Q: What does DFT (r2SCAN) give for Ba2MgZn3Ga4 intermetallic (space group P-4m2, No. 115)?
A: The 11 component of the elastic stiffness tensor in Voigt notation is 93.4 GPa, the 12 component of the elastic stiffness tensor in Voigt notation is 18.8 GPa, the 13 component of the elastic stiffness tensor in Voigt notation is 34.7 GPa, the 33 component of the elastic stiffness tensor in Voigt notation is 79.5 GPa, the 44 component of the elastic stiffness tensor in Voigt notation is 42.0 GPa and the 66 component of the elastic stiffness tensor in Voigt notation is 26.7 GPa.

Q: What does DFT (r2SCAN) give for Mg3Zn2Ga (space group P4/mmm)?
A: The reflectance (λ = 450 nm) is 75 %, the reflectance (λ = 550 nm) is 72 %, the reflectance (λ = 633 nm) is 90 % and the reflectance (λ = 650 nm) is 91 %.

Q: What does DFT (r2SCAN) give for phosphorus oxynitride (PON) (space group P3_2, No. 145)?
A: The EFG Vzz (N) is 6.49 ×10²¹ V/m², the ηQ(N) is 0.31, the magnitude of CQ(N) is 3.21 MHz and the N NQR frequency ν_NQR (highest line) is 2.66 MHz.

Q: What does DFT (r2SCAN) give for ScHf2Co9 intermetallic (space group R-3m, No. 166)?
A: The Drude plasma energy ħΩ_p is 2.83 eV, the root-mean-square Fermi velocity is 2.08 ×10⁵ m/s, the resistivity–mean free path product (ρλ) is 16.6 ×10⁻¹⁶ Ω m², the minimum plasma frequency is 2.61 eV, the ħω_p (max) is 2.94 eV and the ρλ along the most favorable axis is 15.4 ×10⁻¹⁶ Ω m².

Task: estimate the DFT (r2SCAN) result for strontium lutetium oxide (SrLu2O4) (space group Fd-3m, No. 227).
Answer: 11 component of the elastic stiffness tensor in Voigt notation 157 GPa, 12 component of the elastic stiffness tensor in Voigt notation 109 GPa and 44 component of the elastic stiffness tensor in Voigt notation 61.0 GPa

Task: estimate the r²SCAN+U+rVV10 result for the tin vanadium iodide SnVI4 (space group C2/m, No. 12).
Answer: CB effective mass mn* within the layers 1.4 m₀, density of states effective mass for electrons 1.1 m₀, effective density of states at the conduction band edge at room temperature 3e+19 cm^-3, splitting between the lowest CB and the next like-spin CB 0.15 eV, ΔE from CBM to opposite-spin CBM 0.13 eV and effective mass (holes) 1.6 m₀

Q: What does DFT (r2SCAN) give for La2Co (space group C2/m)?
A: The ε2^inter(0.5 eV) is 54, the ε2^inter(0.75 eV) is 51, the ε2^inter(1 eV) is 37, the ε2^inter(1.25 eV) is 31, the ε2^inter(1.5 eV) is 27 and the ε2^inter(2 eV) is 24.

Task: estimate the DFT (r2SCAN) result for Y3CmZr4O14 (space group R-3m, No. 166).
Answer: hole effective mass in the ab plane 6.1 m₀

Q: What does DFT (r2SCAN) give for Au6Ga2Al intermetallic (space group P-62m, No. 189)?
A: The number of 3p electrons per aluminum atom in filled states is 2.5 and the centre of gravity of the occupied Al 3p states with respect to the Fermi energy is -4.72 eV.

Task: estimate the DFT (r2SCAN) result for Hf8Rh3Ag intermetallic (space group P4/mmm, No. 123).
Answer: volume 19.1 Å^3/atom

Q: What does DFT (r2SCAN) give for Ca2Ag2Sn intermetallic (space group C2/c, No. 15)?
A: The 46 component of the elastic stiffness tensor in Voigt notation is 5.1 GPa.

Task: estimate the DFT (r2SCAN) result for Mg2PdGa intermetallic (space group P6_3/mmc, No. 194).
Answer: volume 18.0 Å^3/atom

Task: estimate the r²SCAN+rVV10 result for RbPuSiS4 (space group P-1, No. 2).
Answer: volume 25.7 Å^3/atom

Q: What does DFT (r2SCAN) give for the nickel germanide Ni5Ge (space group C2/m, No. 12)?
A: The E_form is -0.12 eV/atom.

Task: estimate the r²SCAN+rVV10 result for TlAgB2Cl8 (space group R-3).
Answer: conduction-band effective mass parallel to the ab plane 1.1 m₀ and c-axis electron effective mass 1.3 m₀

Q: What does DFT (r2SCAN) give for PtAu3 (space group R-3m)?
A: The 11 component of the elastic stiffness tensor in Voigt notation is 249 GPa, the 12 component of the elastic stiffness tensor in Voigt notation is 156 GPa, the 13 component of the elastic stiffness tensor in Voigt notation is 148 GPa, the 33 component of the elastic stiffness tensor in Voigt notation is 225 GPa, the 44 component of the elastic stiffness tensor in Voigt notation is 19.7 GPa and the 14 component of the elastic stiffness tensor in Voigt notation is 7.9 GPa.

Q: What does hybrid DFT (HSE06) give for Fe3OF5 (space group P2_1, No. 4)?
A: The calculated direct gap Eg^dir is 1.95 eV.

Q: What does r²SCAN+rVV10 give for Ag3SbTe3 (space group R3c, No. 161)?
A: The energy above the hull (EAH) is 52 meV atom⁻¹, the cohesive energy is 2.88 eV/atom, the density is 6.90 g/cm3 and the heat of formation with spin-orbit effects included is -0.039 eV/atom.

Task: estimate the DFT (r2SCAN) result for the barium nickel ruthenium germanide BaNiRuGe2 (space group I-4m2, No. 119).
Answer: calculated band-gap energy 0.00 eV

Q: What does r²SCAN+rVV10 give for the indium aluminum telluride InAlTe2 (space group I-42d, No. 122)?
A: The volume is 32.9 Å^3/atom.

Q: What does DFT (r2SCAN) give for CrRu3Si2 (space group P4/mmm)?
A: The calculated band-gap energy is 0.00 eV.

Task: estimate the DFT (r2SCAN) result for V5Cr (space group Cmmm).
Answer: Curie–Weiss temperature 23 K

Q: What does DFT (r2SCAN) give for the cerium gold silicide CeAu4Si2 (space group Cmmm, No. 65)?
A: The mean atoms-in-molecules (AIM) charge on Ce is 1.65 e, the mean atoms-in-molecules (AIM) charge on Au is -0.61 e and the mean atoms-in-molecules (AIM) charge on Si is 0.41 e.

Task: estimate the DFT (r2SCAN) result for LaPt10Bi (space group Pmmm).
Answer: density of states at the Fermi level with spin-orbit coupling 0.71 per eV per atom

Q: What does r²SCAN+U give for LiNiAsO4 (space group Imma, No. 74)?
A: The calculated direct gap Eg^dir is 3.44 eV.

Task: estimate the DFT (r2SCAN) result for Ca5YAu6 intermetallic (space group Immm, No. 71).
Answer: ħω_p (intraband, unscreened) 5.49 eV, smallest eigenvalue of the unscreened plasma frequency tensor 4.87 eV, ħω of the lowest plasmon 10.96 eV, negative of the ratio of the real to the imaginary part of the permittivity at 633 nm 1.6, solar absorptance αs (opaque) 30 % and T_vis of a 10 nm film 62 %

Q: What does r²SCAN+U+rVV10 give for Co2PuCl8 (space group P-1)?
A: The calculated direct gap Eg^dir is 0.90 eV and the calculated energy gap including spin-orbit interaction is 0.93 eV.

Q: What does r²SCAN shifted to the HSE06 gap+SOC give for LiPb2Br4Cl (space group C2/m, No. 12)?
A: The refractive index n at 18° from [100] (λ = 589 nm) is 2.44, the principal refractive index at 589 nm (axis inclined 42° to c) is 2.46 and the refractive index nb at 589 nm is 2.51.

Q: What does r²SCAN+rVV10 shifted to the HSE06 gap give for lithium metaarsenite (LiAsO2) (space group P2_1/c, No. 14)?
A: The refractive index nb at 589 nm is 1.82, the principal refractive index at 589 nm (axis nearly normal to the ab plane) is 1.89 and the refractive index n at 7° from [100] (λ = 589 nm) is 1.91.

Task: estimate the DFT (r2SCAN) result for Sc8Ru2Pd intermetallic (space group Imm2, No. 44) (remark: metallic, and in good metals electrons carry most of the heat).
Answer: B/G 4.25, longitudinal sound velocity vL 4.82 km s⁻¹, shear wave velocity 2.04 km s⁻¹, average sound velocity 2.31 km s⁻¹, Debye temperature (ΘD) 252 K and minimal lattice thermal conductivity (k_min) 0.66 W m⁻¹ K⁻¹

Q: What does r²SCAN+U+rVV10 shifted to the HSE06 gap give for manganese dioxide (MnO2) (space group R-3m, No. 166)?
A: The index of refraction at 589 nm for light polarized perpendicular to the c-axis is 2.68 and the refractive index at 589 nm for light polarized along c is 2.11.
Measurements on MnO2 (pyrolusite, P42/mnm) find a refractive index of 2.4 (at 589 nm).

Q: What does r²SCAN+rVV10 give for cesium dimolybdate (Cs2Mo2O7) (space group C2/m, No. 12)?
A: The me* (14° from c*) is 3.3 m₀, the electron mass 14° off the a-axis is 5.2 m₀ and the electron mass parallel to the b-axis is 6.8 m₀.